Simulation summary

Within PBEsol, the (001) facet of YP5 (P2_1/m, #11) (thickness t = 5.2 Å) (remark: doubtful) is found to have a workfunction of 4.7 eV. The (010) facet of NbCuSn (Pnma, #62) (thickness t = 3.9 Å) was studied in r2SCAN, where its workfunction equals 4.4 eV. A (010) film of Ru3Ga2Al (about 13 Å thick ({110} on the underlying cubic axes)) was studied in r2SCAN, where its workfunction equals 4.7 eV. The (001) facet of SrCa2Ir (Cmcm, #63) (thickness t = 13.8 Å) was studied in HSE06, where its workfunction equals 2.8 eV. Within PBEsol, the (010) facet of RhZn2Ga (P2_1/m, #11) (thickness t = 4.1 Å) is found to have a workfunction of 4.4 eV. The (100) facet of HfVGe (P4/nmm, #129) (thickness t = 7.3 Å) was studied in PBEsol, where its workfunction equals 4.2 eV. A (100) film of SrPd2Si2 (about 8 Å thick) was studied in LDA, where its workfunction equals 4.0 eV. The (10-10) facet of NiAs-type PdTe (thickness t = 7.2 Å) was studied in HSE06 (remark: doubtful), where its workfunction equals 4.9 eV. A Sb substitutional on Te (site 3 of 3) in a sheet of HfZr2Se3Te3 (sublattice concentration 1/9) was studied in PBEsol, where its workfunction equals 5.1 eV. Within HSE06, the (010) facet of In2Au2Sn (P2_1/m, #11) (thickness t = 9.4 Å) is found to have a workfunction of 4.4 eV. The (100) facet of Ag3Sn (Imm2, #44) (thickness t = 4.7 Å) was studied in LDA (remark: doubtful), where its workfunction equals 4.5 eV. Within PBEsol, the (001) surface of Hf2TaGe6 (C222) (20.7 Å film) is found to have a workfunction of 3.9 eV. Within GAM, the (11-20) facet of PtPdNi2 (R-3m, #166) (thickness t = 8.0 Å) is found to have a workfunction of 4.6 eV. Within MGGAC, the (110) facet of TiTaMoRh (F-43m, #216) (thickness t = 6.6 Å) is found to have a workfunction of 4.7 eV. The (110) facet of NbWO4 (I4_1md, #109) (thickness t = 9.8 Å) was studied in v2-sregTM, where its workfunction equals 5.1 eV. Within HSE06, the (100) surface of Ba4Sr4Ca5 (I4/m) (14.8 Å film) is found to have a workfunction of 2.4 eV. The (10-10) surface of In3Sb2 (P-3m1) (17.0 Å film) was studied in MGGAC, where its workfunction equals 4.3 eV. Within HSE06, the (10-11) facet of TiIr3 (P6_3/mmc, #194) (thickness t = 9.6 Å) is found to have a workfunction of 4.6 eV. The (11-20) facet of YScAu2Ga2 (P-3m1, #164) (thickness t = 4.4 Å) was studied in r2SCAN+SOC, where its workfunction equals 4.2 eV. The (10-10) facet of Sr2RuGa3 (P6_3/mmc, #194) (thickness t = 9.9 Å) was studied in r2SCAN, where its workfunction equals 2.2 eV. Within HSE06, a (001) film of Ta3Mo (about 11 Å thick ({332} on the underlying cubic axes)) is found to have a workfunction of 3.9 eV. The (001) facet of WCrB (Pnma, #62) (thickness t = 10.6 Å) was studied in PBEsol, where its workfunction equals 4.6 eV. The (10-10) surface of HfMoSi (P-62m) (6.1 Å film) was studied in r2SCAN+SOC, where its workfunction equals 4.1 eV. The (100) facet of Ca2Rh2Sb (C2/c, #15) (thickness t = 4.8 Å) was studied in PBEsol, where its workfunction equals 3.3 eV. Within HSE06, the (100) facet of SrAu2Al2 (P4/nmm, #129) (thickness t = 6.7 Å) is found to have a workfunction of 3.5 eV. The (110) surface of Ti2Ag3 (P4/nmm) (4.7 Å film) was studied in HSE06, where its workfunction equals 4.1 eV. The (10-10) surface of Mg3TiRh4 (R-3m) (3.8 Å film) was studied in PBEsol, where its workfunction equals 4.0 eV. Within r2SCAN, the (101) facet of TiAu4 (I4/m, #87) (thickness t = 10.1 Å) is found to have a workfunction of 5.1 eV. The (100) facet of BaSr2RhO5 (Immm, #71) (thickness t = 5.7 Å) was studied in r2SCAN, where its workfunction equals 3.2 eV. The (0001) facet of CuSe2 (P6_3/mmc, #194) (thickness t = 9.7 Å) was studied in r2SCAN+rVV10, where its workfunction equals 6.3 eV. Experimentally, Ta (A2, Im-3m) has a work function of 4.1 eV. The (311) facet of α-Ta (thickness t = 3.5 Å) was studied in vdW-DF2, where its workfunction equals 4.3 eV. Within r2SCAN, a thin (100)-oriented layer of FeNi4 (slab thickness ca. 7 Å, Miller indices {211} referred to the underlying cubic lattice) is found to have a workfunction of 4.7 eV.